Computed values

[a learned potential, on slabs that it relaxed and DFT didn't] YSbTe [I4/mmm, tetragonal], face: (0 0 1): Wulff-averaged surface energy from slabs optimized by a machine learning interatomic potential without DFT relaxation = 0.64 J/m^2, Wulff area fraction of the main facet family from slabs relaxed with a machine-learning potential but not with DFT = 37 %, equilibrium morphology flatness from MLFF-optimised slabs without DFT re-optimisation = 1.2, equilibrium crystal shape (ECS) elongation from MLFF-relaxed slabs without DFT relaxation = 1, sphericity of the equilibrium crystal shape from slabs relaxed with a machine-learning potential rather than DFT = 0.86, area fraction of {001} facets in the Wulff shape (MLIP-relaxed slabs, no DFT relaxation) = 31 %
[a learned potential, on slabs that it relaxed and DFT didn't] ErAuH [R-3m, rhombohedral], face: (0 0 1): Wulff-averaged surface energy from slabs optimized by a machine learning interatomic potential without DFT relaxation = 1.08 J/m^2, Wulff area fraction of the main facet family from slabs relaxed with a machine-learning potential but not with DFT = 33 %, equilibrium morphology flatness from MLFF-optimised slabs without DFT re-optimisation = 1.01, equilibrium crystal shape (ECS) elongation from MLFF-relaxed slabs without DFT relaxation = 1, sphericity of the equilibrium crystal shape from slabs relaxed with a machine-learning potential rather than DFT = 0.93, area fraction of {001} facets in the Wulff shape (MLIP-relaxed slabs, no DFT relaxation) = 15 %
[a learned potential, on slabs that it relaxed and DFT didn't] SrSc2Sb [Cmcm, orthorhombic]: Wulff-averaged surface energy from slabs optimized by a machine learning interatomic potential without DFT relaxation = 0.75 J/m^2, Wulff area fraction of the main facet family from slabs relaxed with a machine-learning potential but not with DFT = 47 %, equilibrium morphology flatness from MLFF-optimised slabs without DFT re-optimisation = 2.1, equilibrium crystal shape (ECS) elongation from MLFF-relaxed slabs without DFT relaxation = 1.01, sphericity of the equilibrium crystal shape from slabs relaxed with a machine-learning potential rather than DFT = 0.83
[a learned potential, on slabs that it relaxed and DFT didn't] GdGaAl [P-6m2, hexagonal], face: (0 0 1): Wulff-averaged surface energy from slabs optimized by a machine learning interatomic potential without DFT relaxation = 1.34 J/m^2, Wulff area fraction of the main facet family from slabs relaxed with a machine-learning potential but not with DFT = 58 %, equilibrium morphology flatness from MLFF-optimised slabs without DFT re-optimisation = 1.05, equilibrium crystal shape (ECS) elongation from MLFF-relaxed slabs without DFT relaxation = 1, sphericity of the equilibrium crystal shape from slabs relaxed with a machine-learning potential rather than DFT = 0.96, area fraction of {001} facets in the Wulff shape (MLIP-relaxed slabs, no DFT relaxation) = 4 %
[a learned potential, on slabs that it relaxed and DFT didn't] Ca2Sb [I4/mmm, tetragonal], face: (0 0 1): Wulff-averaged surface energy from slabs optimized by a machine learning interatomic potential without DFT relaxation = 0.68 J/m^2, Wulff area fraction of the main facet family from slabs relaxed with a machine-learning potential but not with DFT = 27 %, equilibrium morphology flatness from MLFF-optimised slabs without DFT re-optimisation = 1.03, equilibrium crystal shape (ECS) elongation from MLFF-relaxed slabs without DFT relaxation = 1, sphericity of the equilibrium crystal shape from slabs relaxed with a machine-learning potential rather than DFT = 0.93, area fraction of {001} facets in the Wulff shape (MLIP-relaxed slabs, no DFT relaxation) = 27 %
[a learned potential, on slabs that it relaxed and DFT didn't] La2H2Se [P-3m1, trigonal], face: (0 0 1): Wulff-averaged surface energy from slabs optimized by a machine learning interatomic potential without DFT relaxation = 0.89 J/m^2, Wulff area fraction of the main facet family from slabs relaxed with a machine-learning potential but not with DFT = 82 %, equilibrium morphology flatness from MLFF-optimised slabs without DFT re-optimisation = 1, equilibrium crystal shape (ECS) elongation from MLFF-relaxed slabs without DFT relaxation = 1.1, sphericity of the equilibrium crystal shape from slabs relaxed with a machine-learning potential rather than DFT = 0.86, area fraction of {001} facets in the Wulff shape (MLIP-relaxed slabs, no DFT relaxation) = 9 %
[a learned potential, on slabs that it relaxed and DFT didn't] CaMgF4 [I41/a, tetragonal]: Wulff-averaged surface energy from slabs optimized by a machine learning interatomic potential without DFT relaxation = 0.68 J/m^2, Wulff area fraction of the main facet family from slabs relaxed with a machine-learning potential but not with DFT = 45 %, equilibrium morphology flatness from MLFF-optimised slabs without DFT re-optimisation = 1.07, equilibrium crystal shape (ECS) elongation from MLFF-relaxed slabs without DFT relaxation = 1, sphericity of the equilibrium crystal shape from slabs relaxed with a machine-learning potential rather than DFT = 0.95